{"formula": "Al2InP2Sb", "sg": "P3m1, No. 156", "case": "(0001)-plane biaxial strain: +2.4%", "xc": "vdW-DF2", "mean atomic volume [Å³/atom]": 28.0}
{"formula": "FeZr3O", "sg": "Pm-3m, No. 221", "xc": "PBEsol", "remark": "not the ground state", "calculated electronic band gap [eV]": 0.00}